Computed values

[AM05] hexagonal Rh3Co7 [P-6m2]: electronic DOS in a window of about ±0.4 eV centered on the Fermi energy = 1.193 states/eV per atom, spin polarization around the Fermi energy = -16.66 %, largest single-site spin moment (m_max) = 1.747 μ_B